Calculated properties

Calculations on He at a vacancy trap on the Co sublattice of CoSi (P213) (He surrounded by 7 Si and 6 Co, including the cost of creating the vacancy, relative to gas-phase He and pure elemental Co) with r²SCAN (remark: not checked against measurements) yield a dissolution energy neglecting zero-point vibrations of 3.49 eV and a ZPE-corrected solution energy of 3.62 eV.